Calculated properties

At the HSE06//r²SCAN+rVV10 level, the reaction HF(g) → HF(surface, split or whole) on rearranged bare (0001)-oriented beta-Si3N4 surface that has adsorbed 6.0 × 10¹⁴ HF molecules/cm² (lateral cell area of 1.50 nm²) (remark: not checked against measurements; a rebuilt layer, which a real surface needn't reach; its edge-sharing tetrahedra may be unusually reactive) shows a ΔE_r averaged over coverage from 0 to this value of -3.94 eV and a mean ΔE_rxn from 4.7 nm⁻² up to this coverage of -4.20 eV. At the rev-vdW-DF2//r²SCAN+rVV10 level, the reaction OH(surface) + HF(g) → F(surface) + H2O(g) on OH/H-terminated GaN(10-10) (OH on every top Ga, H on every top N) with 6.1 OH nm⁻² exchanged for F (lateral cell area of 0.99 nm²) (remark: not checked against measurements) shows a ΔE_r averaged over coverage from 0 to this value of -0.22 eV and a mean ΔE_rxn from 4.1 nm⁻² up to this coverage of -0.21 eV. According to RPBE//r²SCAN+rVV10, the reaction O(surface) + 2 HBr(g) → 2 Br(surface) + H2O(g) on initially bare monoclinic WO3 (001) surface after exchanging 1.8 O nm⁻² for 2 Br apiece (lateral cell area of 1.08 nm²) (remark: not checked against measurements) has a ΔE_r averaged over coverage from 0 to this value of 0.33 eV and a mean ΔE_rxn from 0.9 nm⁻² up to this coverage of 0.14 eV. At the RPBE//r²SCAN+rVV10 level, the reaction 1/2 O2(g) → O(surface) on Ag(100) + 24.1 O/nm² (adsorbed on the bare surface) (lateral cell area of 1.33 nm²) (remark: r2SCAN+rVV10 missed its lab check; a rebuilt layer, which a real surface needn't reach; the slab may be too thin) shows a ΔE_r averaged over coverage from 0 to this value of -0.03 eV and a mean ΔE_rxn from 18.1 nm⁻² up to this coverage of -0.06 eV. According to HSE06//r²SCAN+rVV10, the reaction HF(g) → HF(surface, split or whole) on reconstructed α-cristobalite SiO2(101) with NH2, after adsorbing 1.2 HF per nm² (lateral cell area of 1.63 nm²) (remark: not checked against measurements; the surface is metastable, as it has a lower form) has a ΔE_r averaged over coverage from 0 to this value of -1.09 eV and a mean ΔE_rxn from 0.6 nm⁻² up to this coverage of -1.08 eV. According to r²SCAN+rVV10, the reaction HBr(g) → Br(surface) + 1/2 H2(g) on Mo(100) + 7.6 Br/nm² (adsorbed on the bare surface) (lateral cell area of 0.79 nm²) (remark: this method missed its lab check; r2SCAN+rVV10's magnetism here may be an artefact) has a ΔE_r averaged over coverage from 0 to this value of -2.51 eV. At the r²SCAN+rVV10 level, the reaction Br(g) → Br(surface) on initially bare Rh(100), after adsorbing 10.5 Br per nm² (1.15 nm² cell) (remark: this method missed its lab check; a rebuilt layer, which a real surface needn't reach; its electronic state is in doubt; r2SCAN+rVV10's magnetism here may be an artefact) shows a ΔE_r averaged over coverage from 0 to this value of -2.98 eV. According to RPBE//r²SCAN+rVV10, the reaction O(g) → O(surface) on initially bare Ir(111), after adsorbing 1.3 O per nm² (0.76 nm² cell) (remark: r2SCAN+rVV10 missed its lab check) has a ΔE_r averaged over coverage from 0 to this value of -4.36 eV. At the HSE06//r²SCAN+rVV10 level, the reaction HF(g) → HF(surface, split or whole) on HF-covered Si(111)-(2×2) adatom–rest-atom reconstruction (5.9 HF per nm², starting from the bare surface) (lateral cell area of 1.53 nm²) (remark: r2SCAN+rVV10 missed its lab check on metals; a rebuilt layer, which a real surface needn't reach) shows a ΔE_r averaged over coverage from 0 to this value of -2.65 eV and a mean ΔE_rxn from 3.9 nm⁻² up to this coverage of -2.41 eV. At the RPA@PBEsol//r²SCAN+rVV10 level, the reaction H2O(g) → O(surface) + H2(g) on diamond(111), with one H on each top C atom, after adsorbing 2.3 O per nm² (lateral cell area of 0.88 nm²) (remark: r2SCAN+rVV10 missed its lab check on metals) shows a ΔE_r averaged over coverage from 0 to this value of 0.83 eV. According to RPBE//r²SCAN+rVV10, the reaction O(surface) + Br2(g) → 2 Br(surface) + 1/2 O2(g) on initially bare a-Al2O3 after replacement of 5.4 O/nm² with Br (2 Br per O replaced) (lateral cell area of 1.11 nm²) (remark: not checked against measurements; a rebuilt layer, which a real surface needn't reach; one patch of a glass that a learned potential made; the slab may be too thin) has a ΔE_r averaged over coverage from 0 to this value of 0.99 eV. According to r²SCAN+rVV10, the reaction O(surface) + 2 HCl(g) → 2 Cl(surface) + H2O(g) on Cl-substituted TiO2-terminated tetragonal SrTiO3(001), initially bare, with 0.8 O per nm² each swapped for 2 Cl (lateral cell area of 1.21 nm²) (remark: not checked against measurements) has a ΔE_r averaged over coverage from 0 to this value of -2.10 eV. According to r²SCAN+rVV10, the reaction H(g) → H(surface) on initially bare rutile SnO2(110), after adsorbing 14.0 H per nm² (1.29 nm² cell) (remark: not checked against measurements; a rebuilt layer, which a real surface needn't reach; electrons probably enter the slab's conduction band, so it's sensitive to the cell and method; sensitive to the slab's thickness) has a ΔE_r averaged over coverage from 0 to this value of -2.71 eV. At the r²SCAN+rVV10 level, the reaction 1/2 F2(g) → F(surface) on initially bare HfN(100), after adsorbing 4.9 F per nm² (0.81 nm² cell) (remark: not checked against measurements; r2SCAN+rVV10's magnetism here may be an artefact) shows a ΔE_r averaged over coverage from 0 to this value of -5.50 eV and a mean ΔE_rxn from 2.5 nm⁻² up to this coverage of -5.47 eV. At the rev-vdW-DF2//r²SCAN+rVV10 level, the reaction HF(g) → F(surface) + 1/2 H2(g) on Ru(10-10) + 4.4 F/nm² (adsorbed on the bare surface) (lateral cell area of 0.92 nm²) (remark: r2SCAN+rVV10 missed its lab check; its electronic state is in doubt; r2SCAN+rVV10's magnetism here may be an artefact) shows a ΔE_r averaged over coverage from 0 to this value of -0.64 eV. According to r²SCAN+rVV10, the reaction H2O(g) → O(surface) + H2(g) on GaAs (110) surface, bare before adsorption, with 2.2 × 10¹⁴ O atoms/cm² adsorbed (lateral cell area of 1.35 nm²) (remark: this method missed its lab check on metals; a rebuilt layer, which a real surface needn't reach) has a ΔE_r averaged over coverage from 0 to this value of -0.07 eV. At the r²SCAN+rVV10 level, the reaction 1/2 F2(g) → F(surface) on rearranged form of bare C54-TiSi2(001), after adsorbing 11.5 F per nm² (lateral cell area of 1.57 nm²) (remark: not checked against measurements; a rebuilt layer, which a real surface needn't reach) shows a ΔE_r averaged over coverage from 0 to this value of -4.43 eV and a mean ΔE_rxn from 7.7 nm⁻² up to this coverage of -4.36 eV. According to r²SCAN+rVV10, the reaction O(surface) + 1/2 S2(g) → S(surface) + 1/2 O2(g) on initially bare rutile TiO2(110), after replacing 5.2 O per nm² by S (1.15 nm² cell) (remark: not checked against measurements; sensitive to the slab's thickness) has a ΔE_r averaged over coverage from 0 to this value of 2.32 eV. At the r²SCAN+rVV10 level, the reaction O(surface) + 1/2 S2(g) → S(surface) + 1/2 O2(g) on pristine bixbyite Y2O3(111) after O-to-S substitution at 9.3 sites per nm² (lateral cell area of 1.94 nm²) (remark: not checked against measurements; a rebuilt layer, which a real surface needn't reach) shows a ΔE_r averaged over coverage from 0 to this value of 1.84 eV. At the rev-vdW-DF2//r²SCAN+rVV10 level, the reaction HBr(g) → Br(surface) + 1/2 H2(g) on initially bare CoSi2(111), ending in a Si-Co-Si trilayer, after adsorbing 0.9 Br per nm² (1.10 nm² cell) (remark: not checked against measurements) shows a ΔE_r averaged over coverage from 0 to this value of -1.18 eV. According to RPA@PBEsol//r²SCAN+rVV10, the reaction HCl(g) → HCl(surface, split or whole) on Si0.5Ge0.5(100)-(2×1), each dimer atom carrying one H, after 2.4 HCl per nm² have adsorbed (lateral cell area of 1.23 nm²) (remark: r2SCAN+rVV10 missed its lab check on metals; a rebuilt layer, which a real surface needn't reach; one random arrangement of the alloy) has a ΔE_r averaged over coverage from 0 to this value of -0.85 eV. At the RPBE//r²SCAN+rVV10 level, the reaction O(surface) + F2(g) → 2 F(surface) + 1/2 O2(g) on rearranged form of bare monoclinic ZrO2(001), after replacing 5.6 O per nm² by 2 F each (1.07 nm² cell) (remark: not checked against measurements) shows a ΔE_r averaged over coverage from 0 to this value of -4.77 eV. At the r²SCAN+rVV10 level, the reaction O(g) → O(surface) on RuAl (110) surface, bare before adsorption, with 4.0 × 10¹⁴ O atoms/cm² adsorbed (lateral cell area of 1.00 nm²) (remark: this method missed its lab check; a rebuilt layer, which a real surface needn't reach; r2SCAN+rVV10's magnetism here may be an artefact) shows a ΔE_r averaged over coverage from 0 to this value of -6.62 eV. At the rev-vdW-DF2//r²SCAN+rVV10 level, the reaction HCl(g) → Cl(surface) + 1/2 H2(g) on Ge(111), each top Ge atom capped by one Cl, after adsorption of 9.6 Cl nm⁻² (lateral cell area of 1.25 nm²) (remark: r2SCAN+rVV10 missed its lab check on metals; a rebuilt layer, which a real surface needn't reach) shows a ΔE_r averaged over coverage from 0 to this value of -0.25 eV. According to r²SCAN+rVV10, the reaction HF(g) → F(surface) + 1/2 H2(g) on initially unpassivated cubic TaN(100) with fluorine adsorbed to an areal density of 15.6 atoms/nm² (lateral cell area of 0.77 nm²) (remark: not checked against measurements; a rebuilt layer, which a real surface needn't reach; r2SCAN+rVV10's magnetism here may be an artefact; the slab may be too thin; the starting surface has a lower form) has a ΔE_r averaged over coverage from 0 to this value of -1.87 eV. At the rev-vdW-DF2//r²SCAN+rVV10 level, the reaction 1/2 F2(g) → F(surface) on ZrN (100) surface, bare before adsorption, with 14.3 × 10¹⁴ F atoms/cm² adsorbed (lateral cell area of 0.84 nm²) (remark: not checked against measurements; a rebuilt layer, which a real surface needn't reach; the slab may be too thin) shows a ΔE_r averaged over coverage from 0 to this value of -4.38 eV and a mean ΔE_rxn from 9.5 nm⁻² up to this coverage of -3.96 eV. At the rev-vdW-DF2//r²SCAN+rVV10 level, the reaction 1/2 S2(g) → S(surface) on W(110) + 1.2 S/nm² (adsorbed on the bare surface) (lateral cell area of 0.85 nm²) (remark: r2SCAN+rVV10 missed its lab check) shows a ΔE_r averaged over coverage from 0 to this value of -3.79 eV. At the rev-vdW-DF2//r²SCAN+rVV10 level, the reaction HCl(g) → Cl(surface) + 1/2 H2(g) on initially bare Au(111), after adsorbing 6.9 Cl per nm² (0.87 nm² cell) (remark: r2SCAN+rVV10 missed its lab check; a rebuilt layer, which a real surface needn't reach) shows a ΔE_r averaged over coverage from 0 to this value of -0.12 eV. According to rev-vdW-DF2//r²SCAN+rVV10, the reaction O(g) → O(surface) on NiSi(010) (Pnma, b < a and b < c) with 28.3 O atoms per nm² adsorbed on the clean surface (lateral cell area of 1.13 nm²) (remark: not checked against measurements; a rebuilt layer, which a real surface needn't reach; r2SCAN+rVV10's magnetism here may be an artefact; the starting surface has a lower form) has a ΔE_r averaged over coverage from 0 to this value of -6.88 eV. At the RPBE//r²SCAN+rVV10 level, the reaction O(surface) + 2 HF(g) → 2 F(surface) + H2O(g) on rearranged form of fluorinated hexagonal La2O3(0001), with F, after replacing 2.5 O per nm² by 2 F each (1.20 nm² cell) (remark: not checked against measurements; a rebuilt layer, which a real surface needn't reach) shows a ΔE_r averaged over coverage from 0 to this value of -1.60 eV and a mean ΔE_rxn from 1.7 nm⁻² up to this coverage of -1.91 eV. At the RPBE//r²SCAN+rVV10 level, the reaction O(surface) + 1/2 S2(g) → S(surface) + 1/2 O2(g) on initially clean MgO(100) after S-for-O substitution at 8.5 nm⁻² (lateral cell area of 1.41 nm²) (remark: not checked against measurements; a rebuilt layer, which a real surface needn't reach) shows a ΔE_r averaged over coverage from 0 to this value of 2.24 eV. According to HSE06//r²SCAN+rVV10, the reaction O(surface) + Cl2(g) → 2 Cl(surface) + 1/2 O2(g) on initially pristine α-MoO3(010) after substitution of 2 Cl for each of 0.8 O atoms per nm² (lateral cell area of 1.29 nm²) (remark: not checked against measurements; a rebuilt layer, which a real surface needn't reach; the slab may be too thin) has a ΔE_r averaged over coverage from 0 to this value of 1.58 eV.